Relaxed structures from a DFT study of Si on Sb's site at the Ga core of the 90° Shockley partial in GaSb (F-43m)

They can include metastable forms and reference structures, such as a clean host or a free molecule. Learned potentials proposed many of the starting structures, and made any amorphous part.

The defect in the dipole's cell (Ga288Sb287Si), relaxed in r2SCAN:
576
Lattice="21.2393 -21.3152 0.0118 23.7565 21.3152 -0.032 0 0 17.3492" pbc="T T T"
Sb 22.123 -18.21 0.012
Ga 24.604 -17.317 0.012
Sb 24.488 -14.659 0.007
Sb 16.973 -14.636 0.01
Ga 19.483 -13.749 0.012
Ga 26.953 -13.722 0.001
Sb 11.878 -11.083 0.021
Sb 19.442 -11.086 0.009
Sb 26.918 -11.079 -0.001
Ga 21.952 -10.207 0.005
Sb 29.426 -7.568 -0.006
Sb 21.982 -7.546 0.006
Ga 24.489 -6.657 0.001
Ga 31.917 -6.706 0.015
Ga 16.972 -6.646 0
Ga 9.297 -6.39 0.019
Sb 31.966 -4.054 0.014
Si 9.219 -3.95 0.016
Sb 17.092 -3.984 -0.004
Sb 24.608 -3.995 0.001
Ga 4.169 -3.122 0.02
Ga 19.643 -3.111 0
Ga 27.118 -3.098 -0.007
Sb 20.005 -0.462 -0.001
Ga 1.24 0.446 0.032
Sb 22.855 3.105 -0.005
Sb 38.351 3.065 0.004
Sb 15.514 3.223 -0.001
Ga 17.991 4.049 -0.001
Ga 25.379 4.016 -0.006
Ga 40.848 4.02 -0.011
Sb 33.098 6.612 0.022
Sb 18.065 6.683 0.004
Sb 25.504 6.674 -0.003
Ga 35.627 7.537 -0.007
Ga 20.549 7.563 -0.004
Ga 28.027 7.563 0.001
Sb 20.575 10.21 0.001
Sb 28.076 10.229 -0.002
Ga 15.608 11.041 0.024
Ga 23.063 11.109 -0.008
Ga 30.594 11.135 0.011
Sb 23.026 13.765 -0.011
Sb 30.597 13.806 -0.003
Ga 18.056 14.572 -0.016
Ga 25.521 14.657 -0.012
Sb 25.419 17.315 -0.019
Ga 20.408 18.181 -0.018
Sb 3.778 -0.46 0.095
Ga 8.591 0.442 0.078
Ga 33.074 3.918 0.068
Sb 15.583 13.679 0.065
Ga 34.466 -3.262 0.187
Ga 14.935 0.662 0.331
Sb 34.986 -0.682 0.694
Ga 12.64 0.627 1.33
Sb 37.626 -0.657 1.917
Sb 13.189 -3.859 1.972
Ga 8.088 -3.093 2.036
Sb 11.874 3.13 2.021
Sb 30.626 -11.106 2.144
Sb 10.614 -7.427 2.143
Ga 13.158 -6.541 2.1
Ga 15.819 -3.056 2.136
Sb 31.103 -0.498 2.119
Sb 23.725 -0.444 2.148
Ga 26.276 0.462 2.091
Ga 42.518 0.471 2.138
Ga 7.032 4.052 2.12
Ga 14.283 4.131 2.133
Ga 9.417 7.58 2.098
Sb 21.657 17.289 2.15
Ga 24.13 18.19 2.146
Sb 18.39 -18.193 2.177
Ga 20.881 -17.295 2.18
Sb 20.752 -14.642 2.176
Sb 28.186 -14.624 2.153
Ga 15.657 -13.79 2.179
Ga 23.246 -13.759 2.172
Sb 15.649 -11.102 2.17
Sb 23.2 -11.102 2.17
Ga 33.125 -10.292 2.159
Ga 18.173 -10.206 2.18
Ga 25.689 -10.206 2.171
Ga 10.618 -10.125 2.183
Sb 33.113 -7.665 2.164
Sb 25.713 -7.553 2.169
Sb 18.208 -7.533 2.185
Ga 20.735 -6.659 2.176
Ga 28.207 -6.676 2.16
Sb 5.516 -3.953 2.181
Sb 20.86 -3.995 2.182
Sb 28.301 -4.019 2.161
Ga 38.006 -3.272 2.166
Ga 30.796 -3.157 2.186
Ga 23.387 -3.095 2.166
Sb 16.4 -0.44 2.237
Ga 5.105 0.434 2.242
Ga 18.891 0.442 2.197
Sb 4.6 3.084 2.168
Sb 19.147 3.099 2.17
Sb 26.636 3.109 2.15
Ga 36.935 3.866 2.166
Ga 21.642 4 2.167
Ga 29.207 3.974 2.158
Sb 29.298 6.65 2.16
Sb 36.883 6.576 2.154
Sb 14.347 6.744 2.168
Sb 21.764 6.656 2.165
Ga 31.842 7.519 2.203
Ga 16.843 7.552 2.173
Ga 24.262 7.565 2.165
Sb 16.853 10.187 2.188
Sb 24.308 10.225 2.164
Sb 31.871 10.214 2.175
Ga 19.33 11.084 2.169
Ga 26.814 11.123 2.163
Sb 19.291 13.731 2.168
Sb 26.796 13.785 2.16
Ga 21.767 14.635 2.159
Ga 29.305 14.698 2.152
Sb 23.779 20.85 2.156
Ga 35.588 -6.818 2.274
Sb 34.288 3.013 2.29
Sb 35.561 -4.186 2.374
Sb 7.684 -0.42 2.393
Ga 33.549 0.447 2.61
Sb 12.67 -0.4 3.869
Ga 12.066 -3.003 4.216
Sb 41.23 -0.465 4.243
Ga 29.871 0.45 4.239
Ga 38.656 0.454 4.2
Ga 10.672 4.088 4.218
Sb 22.13 -18.206 4.348
Ga 24.609 -17.312 4.345
Sb 24.48 -14.661 4.341
Sb 16.97 -14.649 4.341
Ga 19.482 -13.761 4.343
Ga 26.958 -13.77 4.336
Sb 11.876 -11.09 4.344
Sb 19.446 -11.1 4.341
Sb 26.905 -11.124 4.335
Ga 29.387 -10.258 4.319
Ga 14.392 -10.154 4.329
Ga 21.954 -10.217 4.339
Sb 21.987 -7.557 4.337
Sb 29.38 -7.624 4.328
Sb 14.407 -7.463 4.3
Ga 31.88 -6.852 4.332
Ga 24.488 -6.658 4.335
Ga 9.404 -6.49 4.345
Sb 31.881 -4.235 4.329
Sb 24.606 -4.001 4.33
Sb 9.402 -3.784 4.312
Ga 4.15 -3.123 4.329
Ga 19.609 -3.088 4.345
Ga 27.111 -3.108 4.326
Sb 3.765 -0.464 4.346
Sb 27.382 -0.453 4.3
Ga 1.257 0.455 4.325
Sb 15.437 3.094 4.277
Sb 22.867 3.105 4.331
Sb 38.32 3.098 4.318
Sb 8.202 3.206 4.316
Ga 17.922 3.98 4.332
Ga 25.393 4.008 4.322
Ga 40.845 4.006 4.306
Sb 18.035 6.635 4.34
Sb 10.652 6.721 4.252
Sb 25.516 6.673 4.326
Ga 20.524 7.531 4.332
Ga 35.627 7.523 4.331
Ga 13.125 7.589 4.335
Ga 28.04 7.568 4.325
Sb 13.116 10.214 4.339
Sb 20.562 10.184 4.332
Sb 28.092 10.241 4.326
Ga 23.05 11.094 4.332
Ga 30.615 11.157 4.334
Sb 23.016 13.752 4.329
Sb 30.628 13.843 4.319
Ga 18.055 14.593 4.346
Ga 25.509 14.643 4.323
Sb 25.408 17.301 4.312
Ga 20.414 18.198 4.313
Ga 16.951 -6.607 4.351
Sb 39.219 -4.073 4.361
Sb 17.034 -3.934 4.354
Sb 19.983 -0.441 4.418
Ga 15.148 0.422 4.388
Ga 22.533 0.453 4.356
Sb 30.435 3.067 4.355
Sb 33.092 6.601 4.403
Ga 15.618 11.026 4.365
Sb 15.603 13.655 4.405
Ga 34.291 -3.29 4.541
Ga 33.057 3.905 4.464
Ga 8.779 0.631 4.657
Sb 33.802 -0.695 5.065
Ga 11.061 0.631 5.68
Sb 31.149 -0.67 6.26
Sb 37.668 -0.504 6.432
Ga 42.497 0.456 6.417
Sb 11.819 3.122 6.369
Ga 9.427 7.565 6.44
Sb 18.362 -18.205 6.512
Ga 20.862 -17.309 6.515
Sb 20.739 -14.652 6.516
Sb 28.186 -14.623 6.518
Ga 23.236 -13.772 6.513
Ga 15.704 -13.74 6.51
Sb 15.673 -11.07 6.493
Sb 23.188 -11.114 6.511
Sb 30.63 -11.111 6.485
Ga 33.116 -10.258 6.52
Ga 10.626 -10.161 6.521
Ga 18.194 -10.196 6.507
Ga 25.678 -10.222 6.502
Sb 25.695 -7.572 6.505
Sb 33.108 -7.63 6.528
Sb 10.634 -7.467 6.519
Sb 18.227 -7.533 6.501
Ga 20.751 -6.658 6.504
Ga 28.188 -6.714 6.5
Ga 13.17 -6.556 6.493
Sb 28.251 -4.069 6.502
Sb 5.438 -4.002 6.506
Sb 20.872 -4 6.499
Sb 13.215 -3.865 6.477
Ga 30.741 -3.272 6.478
Ga 37.965 -3.17 6.509
Ga 7.941 -3.059 6.482
Ga 23.399 -3.101 6.5
Sb 23.748 -0.452 6.513
Ga 26.256 0.479 6.491
Sb 4.595 3.109 6.508
Sb 19.124 3.088 6.506
Sb 26.617 3.122 6.501
Ga 14.302 3.994 6.462
Ga 21.634 3.986 6.496
Ga 29.167 4.009 6.494
Ga 37.041 3.995 6.524
Ga 7.047 4.055 6.513
Sb 14.328 6.646 6.483
Sb 21.757 6.648 6.501
Sb 29.281 6.673 6.504
Sb 36.949 6.664 6.498
Ga 16.815 7.519 6.509
Ga 24.26 7.548 6.495
Ga 31.818 7.552 6.54
Sb 16.842 10.162 6.531
Sb 24.303 10.209 6.498
Sb 31.861 10.232 6.513
Ga 19.326 11.056 6.501
Ga 26.81 11.1 6.496
Sb 19.301 13.703 6.499
Sb 26.782 13.762 6.491
Ga 21.767 14.642 6.495
Ga 29.293 14.653 6.485
Sb 21.666 17.302 6.485
Ga 24.144 18.204 6.481
Sb 23.806 20.866 6.461
Ga 35.596 -6.806 6.579
Sb 35.569 -4.174 6.648
Ga 15.806 -3.014 6.553
Sb 7.341 -0.442 6.608
Ga 4.862 0.446 6.552
Ga 18.671 0.446 6.579
Sb 34.521 3.065 6.634
Sb 16.069 -0.353 6.734
Ga 35.24 0.492 6.943
Sb 11.068 -0.419 8.2
Ga 30.135 0.452 8.542
Sb 14.445 -7.515 8.641
Ga 11.719 -3.014 8.553
Sb 27.548 -0.456 8.593
Sb 41.39 -0.467 8.625
Ga 38.905 0.438 8.552
Sb 30.472 3.095 8.635
Ga 10.688 4.074 8.555
Sb 10.645 6.703 8.608
Ga 13.131 7.547 8.647
Sb 22.121 -18.21 8.686
Ga 24.6 -17.314 8.686
Sb 24.487 -14.656 8.682
Sb 16.973 -14.637 8.685
Ga 19.483 -13.749 8.687
Ga 26.955 -13.726 8.675
Sb 11.881 -11.092 8.695
Sb 19.442 -11.086 8.684
Sb 26.919 -11.083 8.673
Ga 14.406 -10.192 8.668
Ga 21.952 -10.207 8.68
Ga 29.411 -10.216 8.654
Sb 29.426 -7.569 8.669
Sb 21.982 -7.546 8.681
Ga 24.489 -6.656 8.676
Ga 31.917 -6.706 8.689
Ga 9.312 -6.618 8.691
Ga 16.982 -6.647 8.675
Sb 31.965 -4.054 8.689
Sb 39.214 -4.102 8.652
Sb 9.215 -3.953 8.691
Sb 17.101 -3.986 8.67
Sb 24.605 -3.995 8.676
Ga 4.162 -3.108 8.692
Ga 19.65 -3.111 8.675
Ga 27.117 -3.098 8.667
Sb 20.006 -0.462 8.675
Ga 1.235 0.447 8.707
Ga 22.519 0.456 8.657
Sb 8.266 3.1 8.657
Sb 22.854 3.104 8.67
Sb 38.35 3.066 8.679
Sb 15.515 3.225 8.673
Ga 33.074 3.916 8.742
Ga 25.377 4.012 8.669
Ga 40.848 4.019 8.664
Ga 17.992 4.051 8.673
Sb 33.098 6.609 8.697
Sb 18.066 6.684 8.678
Sb 25.501 6.67 8.672
Ga 35.629 7.53 8.668
Ga 20.55 7.564 8.671
Ga 28.023 7.552 8.676
Sb 13.123 10.176 8.656
Sb 20.576 10.211 8.675
Sb 28.066 10.216 8.673
Ga 15.608 11.041 8.698
Ga 23.063 11.109 8.666
Ga 30.585 11.103 8.686
Sb 15.584 13.679 8.74
Sb 23.028 13.766 8.664
Sb 30.56 13.772 8.67
Ga 18.056 14.572 8.658
Ga 25.523 14.656 8.662
Sb 25.418 17.315 8.656
Ga 20.412 18.182 8.657
Sb 3.777 -0.451 8.771
Ga 8.597 0.421 8.752
Ga 34.466 -3.261 8.861
Ga 14.945 0.664 9.01
Sb 34.986 -0.681 9.369
Ga 12.655 0.649 10.017
Sb 37.626 -0.657 10.592
Sb 13.225 -3.861 10.686
Sb 11.876 3.143 10.698
Sb 28.188 -14.63 10.827
Ga 23.245 -13.759 10.848
Sb 15.649 -11.104 10.848
Sb 23.2 -11.102 10.845
Sb 30.626 -11.108 10.819
Ga 33.125 -10.293 10.833
Ga 25.689 -10.206 10.844
Sb 33.113 -7.666 10.838
Sb 25.713 -7.553 10.843
Ga 28.207 -6.676 10.835
Ga 13.174 -6.55 10.772
Sb 28.301 -4.018 10.836
Ga 38.007 -3.272 10.84
Ga 15.85 -3.053 10.819
Ga 23.386 -3.095 10.843
Sb 31.103 -0.497 10.794
Sb 23.725 -0.444 10.824
Ga 26.276 0.461 10.766
Ga 42.519 0.471 10.813
Sb 4.596 3.094 10.844
Sb 19.147 3.1 10.845
Sb 26.636 3.108 10.825
Ga 36.935 3.867 10.842
Ga 7.035 4.045 10.799
Ga 21.643 4 10.842
Ga 29.206 3.972 10.834
Ga 14.288 4.137 10.809
Sb 29.297 6.647 10.836
Sb 36.883 6.577 10.833
Sb 14.349 6.748 10.843
Sb 21.763 6.656 10.84
Ga 9.418 7.577 10.774
Ga 16.845 7.555 10.848
Ga 24.261 7.563 10.84
Sb 24.307 10.224 10.839
Ga 19.331 11.085 10.844
Ga 26.813 11.119 10.84
Sb 19.293 13.733 10.843
Sb 26.794 13.782 10.837
Ga 21.769 14.636 10.835
Ga 29.307 14.681 10.848
Sb 21.662 17.29 10.826
Ga 24.136 18.192 10.827
Sb 23.782 20.851 10.834
Sb 18.39 -18.193 10.853
Ga 20.881 -17.295 10.856
Sb 20.751 -14.642 10.851
Ga 15.657 -13.791 10.855
Ga 10.625 -10.155 10.869
Ga 18.174 -10.207 10.856
Sb 10.635 -7.46 10.859
Sb 18.209 -7.533 10.863
Ga 35.588 -6.818 10.948
Ga 20.737 -6.659 10.852
Sb 5.466 -3.968 10.873
Sb 20.859 -3.995 10.861
Ga 30.795 -3.156 10.86
Ga 7.981 -3.034 10.925
Sb 16.405 -0.435 10.918
Ga 5.087 0.448 10.925
Ga 18.896 0.444 10.875
Ga 31.841 7.513 10.88
Sb 16.854 10.188 10.862
Sb 31.87 10.207 10.855
Sb 35.562 -4.186 11.048
Sb 34.288 3.013 10.965
Sb 7.676 -0.369 11.09
Ga 33.549 0.447 11.284
Sb 12.658 -0.393 12.55
Ga 12.061 -2.997 12.913
Sb 41.23 -0.465 12.918
Ga 29.871 0.45 12.915
Ga 38.656 0.454 12.874
Ga 10.672 4.084 12.902
Sb 10.652 6.718 12.929
Sb 22.13 -18.206 13.024
Ga 24.609 -17.312 13.027
Sb 24.481 -14.661 13.017
Sb 16.97 -14.649 13.017
Ga 19.482 -13.761 13.018
Ga 26.958 -13.77 13.009
Sb 11.877 -11.089 13.039
Sb 19.446 -11.1 13.017
Sb 26.904 -11.123 13.008
Ga 29.388 -10.258 12.993
Ga 14.391 -10.152 13.006
Ga 21.954 -10.217 13.014
Sb 21.987 -7.557 13.013
Sb 29.38 -7.624 13.003
Sb 14.405 -7.46 12.984
Ga 31.88 -6.852 13.006
Ga 24.488 -6.658 13.009
Ga 16.95 -6.607 13.029
Ga 9.404 -6.489 13.045
Sb 31.881 -4.234 13.003
Sb 39.22 -4.073 13.035
Sb 24.606 -4.001 13.006
Sb 17.031 -3.935 13.047
Ga 4.149 -3.122 13.046
Ga 19.607 -3.088 13.026
Ga 27.11 -3.108 13.001
Sb 3.767 -0.463 13.033
Sb 27.382 -0.452 12.976
Ga 1.259 0.456 13.004
Ga 22.534 0.453 13.032
Sb 15.436 3.094 12.953
Sb 22.867 3.105 13.007
Sb 30.435 3.067 13.031
Sb 38.32 3.098 12.994
Sb 8.201 3.204 13.002
Ga 17.922 3.98 13.008
Ga 25.393 4.009 12.997
Ga 40.845 4.006 12.981
Sb 18.036 6.635 13.015
Sb 25.517 6.673 13.002
Ga 20.524 7.531 13.007
Ga 35.627 7.524 13.013
Ga 13.125 7.589 13.01
Ga 28.04 7.568 13.001
Sb 13.116 10.214 13.014
Sb 20.563 10.184 13.007
Sb 28.092 10.241 13.003
Ga 15.618 11.026 13.04
Ga 23.05 11.094 13.009
Ga 30.615 11.157 13.014
Sb 23.017 13.752 13.004
Sb 30.629 13.843 13.012
Ga 18.055 14.593 13.02
Ga 25.51 14.644 13.004
Sb 25.408 17.301 12.998
Ga 20.414 18.198 12.988
Sb 9.403 -3.784 13.079
Sb 19.984 -0.441 13.095
Ga 15.141 0.421 13.065
Ga 33.057 3.905 13.14
Sb 33.092 6.602 13.081
Sb 15.603 13.655 13.079
Ga 34.291 -3.29 13.214
Ga 8.777 0.631 13.376
Sb 33.802 -0.695 13.739
Ga 11.063 0.622 14.388
Sb 31.149 -0.67 14.935
Sb 11.822 3.118 15.05
Sb 37.667 -0.504 15.106
Ga 42.497 0.456 15.093
Ga 14.303 3.996 15.138
Ga 9.428 7.566 15.116
Sb 23.805 20.866 15.138
Sb 18.363 -18.205 15.187
Ga 20.862 -17.309 15.191
Sb 20.739 -14.652 15.191
Sb 28.184 -14.615 15.193
Ga 23.236 -13.772 15.189
Ga 15.704 -13.738 15.185
Sb 15.672 -11.068 15.17
Sb 23.189 -11.114 15.186
Sb 30.63 -11.11 15.16
Ga 33.117 -10.258 15.194
Ga 18.194 -10.195 15.182
Ga 25.678 -10.222 15.175
Ga 10.619 -10.129 15.208
Sb 25.695 -7.572 15.179
Sb 33.109 -7.63 15.203
Sb 18.226 -7.533 15.179
Sb 10.614 -7.433 15.237
Ga 20.749 -6.659 15.18
Ga 28.189 -6.714 15.174
Ga 13.152 -6.541 15.167
Sb 28.252 -4.069 15.177
Sb 5.483 -3.989 15.2
Sb 20.873 -4 15.177
Sb 13.174 -3.852 15.192
Ga 30.742 -3.272 15.152
Ga 37.964 -3.17 15.183
Ga 23.399 -3.101 15.176
Ga 15.774 -3.015 15.239
Sb 23.749 -0.452 15.188
Ga 4.884 0.438 15.236
Ga 26.257 0.48 15.166
Sb 4.599 3.102 15.185
Sb 19.123 3.088 15.181
Sb 26.617 3.124 15.176
Ga 21.633 3.986 15.171
Ga 29.168 4.012 15.169
Ga 37.041 3.995 15.2
Ga 7.044 4.066 15.192
Sb 14.329 6.646 15.158
Sb 21.758 6.648 15.176
Sb 29.283 6.676 15.18
Sb 36.95 6.664 15.177
Ga 16.815 7.52 15.184
Ga 24.261 7.549 15.171
Ga 31.819 7.558 15.216
Sb 16.842 10.162 15.205
Sb 24.305 10.21 15.173
Sb 31.863 10.239 15.192
Ga 19.326 11.056 15.176
Ga 26.812 11.104 15.173
Sb 19.3 13.703 15.173
Sb 26.786 13.765 15.168
Ga 21.766 14.642 15.17
Ga 29.292 14.667 15.182
Sb 21.662 17.302 15.161
Ga 24.138 18.203 15.162
Ga 35.596 -6.806 15.253
Sb 35.568 -4.174 15.322
Sb 7.349 -0.492 15.306
Ga 18.667 0.445 15.254
Sb 34.521 3.065 15.309
Ga 8.038 -3.125 15.373
Sb 16.065 -0.355 15.41
Ga 35.24 0.492 15.618
Sb 11.039 -0.458 16.888
Ga 11.513 -3.111 17.228
Ga 38.905 0.437 17.226
Ga 30.135 0.453 17.217
Ga 10.691 4.075 17.232
Ga 14.402 -10.182 17.342
Ga 29.411 -10.215 17.329
Sb 14.433 -7.506 17.315
Sb 39.21 -4.102 17.327
Sb 27.549 -0.456 17.268
Sb 41.388 -0.467 17.299
Ga 22.518 0.457 17.331
Sb 8.264 3.114 17.331
Sb 30.473 3.096 17.309
Sb 10.646 6.704 17.284
Ga 13.131 7.548 17.323
Sb 13.123 10.177 17.331
